Simulation summary

Q: What does TASK give for a thin (10-10)-oriented layer of Al1 Cu2 (approx. thickness: 11 Å, orientation: {211} (parent cubic basis))?
A: The calculated energy gap is 0.0 eV.